Calculated properties

compound, case, theory, remark, result
"Mo native oxide, modeled as a-MoO3 with 4.1 OH/nm²", "reaction O-H* + Ru(tmm)(CO)3 → O-Ru(CO)3(tmm·H)* (Ru(tmm)(CO)3 = tricarbonyl(trimethylenemethane)ruthenium) at a full inhibitor layer of bis(dimethylamino)dimethylsilane (bound by SiMe2(NMe2)2 + H* → SiC4H12N* + C2H7N; 2.0 per nm²), less one molecule per cell,, 10 Pa gas pressure, 1.46 nm² cell", transition-state theory on r²SCAN+rVV10, not checked against measurements; an unconfirmed saddle; one patch of a glass that a learned potential made; with estimated vibrations, Arrhenius activation energy of the reaction from the adsorbed state (250 °C) 1.24 eV; log10 of the prefactor of the reaction from the adsorbed state in s⁻¹ (250 °C) 12.2; log10 of the rate constant of the reaction from the adsorbed state in s⁻¹ (250 °C) 0.2; log10 of the reverse rate constant in s⁻¹ (250 °C) -4.7; log10 of the reaction probability per collision (250 °C) -10.1
"CoSi2(111) (bare, Si-Co-Si termination)", "reaction MoO2Cl2 → MoO2Cl* + Cl* at a full inhibitor layer of aniline (bound by aniline → C6H6N* + H*; 3.6 per nm²), less one molecule per cell,, 1.10 nm² supercell", r²SCAN+rVV10, not checked against measurements, reaction energy (from the separated reactants to the adsorbed products) -3.46 eV
Ge(100)-(2×1):H with one H per dimer atom, "reaction Ge-H* + Hf(NMe2)4 → Ge-NMe2* + HfH(NMe2)3 (Hf(NMe2)4 = tetrakis(dimethylamido)hafnium), 10 Pa gas pressure, 1.28 nm² cell", transition-state theory on ωB97M-V//r²SCAN+rVV10, r2SCAN+rVV10 missed its lab check on sticking probabilities; a lower path may exist; with estimated vibrations, log10 of the rate constant of the reaction from the adsorbed state in s⁻¹ (250 °C) 3.3
wurtzite CoO(0001) with 5.7 bridging OH per nm² (a model of native cobalt oxide), "bis(ethylbenzene)molybdenum adsorbed, 1.40 nm² supercell", r²SCAN+rVV10, not checked against measurements, molecular adsorption energy (negative if bound) -1.12 eV
a-Al2O3 slab with 7.2 surface OH per nm², "reaction GaCl3 → GaCl2* + Cl* at a full inhibitor layer of aniline (bound by aniline + OH* → C6H6N* + H2O; 4.5 per nm²), 1.11 nm² supercell", r²SCAN+rVV10, one patch of a glass that a learned potential made; the slab has a lower form, Bader charge of the reacting O atom at the transition state -1.62 e; Bader charge of the reacting Al atom at the transition state 2.58 e; Bader charge of the reacting Ga atom at the transition state 1.70 e; Bader charge of the reacting Cl atom at the transition state -0.63 e
clean (10-10) surface of ruthenium, "reaction [C6H5N]H* + Ru(EtCp)2 → [C6H5N]Ru(EtCp)* + EtCpH (Ru(EtCp)2 = bis(ethylcyclopentadienyl)ruthenium) at a full inhibitor layer of aniline (bound by aniline → C6H6N* + ½ H2; 3.3 per nm²), 10 Pa gas pressure, 0.92 nm² cell", transition-state theory on optB88-vdW//r²SCAN+rVV10, not checked against measurements; a spectator ligand has slipped on or left its metal; an unconfirmed saddle; crowded by its periodic images; its electronic state is in doubt; r2SCAN+rVV10's magnetism here may be an artefact; the separated products may be too high; with estimated vibrations, "log10 of the net rate per site in s⁻¹, ignoring competing reactions (150 °C) -22.6; log10 of the net rate per site in s⁻¹, ignoring competing reactions (250 °C) -18.3; log10 of the net rate per site in s⁻¹, ignoring competing reactions (350 °C) -15.4"
bare Cu(111), "reaction Ru(EtCp)2 → C14H17Ru* + H* (by C-H scission; Ru(EtCp)2 = bis(ethylcyclopentadienyl)ruthenium) at a full inhibitor layer of isopropanol (bound by iPrOH → C3H7O* + ½ H2; 3.4 per nm²), 1.48 nm² cell, gas at 10 Pa", transition-state theory on r²SCAN+rVV10, "not checked against measurements; assumes that the H is carried off; the inhibitors move aside, over an unknown barrier; with estimated vibrations", "log10 of the net rate per site in s⁻¹, ignoring competing reactions (150 °C) -14.7; log10 of the net rate per site in s⁻¹, ignoring competing reactions (250 °C) -12.0; log10 of the net rate per site in s⁻¹, ignoring competing reactions (350 °C) -10.1"
a-HfO2 slab with 6.7 surface OH per nm², "reaction O-[C3H9Si]* + ZrCp(NMe2)3 → O-Zr(C5H5)(NMe2)2* + [C3H9Si]NMe2 (ZrCp(NMe2)3 = (cyclopentadienyl)tris(dimethylamido)zirconium) at a full inhibitor layer of (dimethylamino)trimethylsilane (bound by SiMe3(NMe2) + H* → SiC3H9* + C2H7N; 2.5 per nm²), 1.19 nm² supercell", optB88-vdW//r²SCAN+rVV10, not checked against measurements; a spectator ligand has slipped on or left its metal; one patch of a glass that a learned potential made, reaction energy (from the separated reactants to the adsorbed products) 0.47 eV